First-principles data

Crystal, Case, Theory, Shortest nonbonded distance from adsorbate O to surface Si [Å]
"Si(OEt)4 adsorbed on bare α-quartz SiO2(0001), closed by siloxane bridges", "coverage 0.70 per nm², intact", r²SCAN+rVV10, 3.09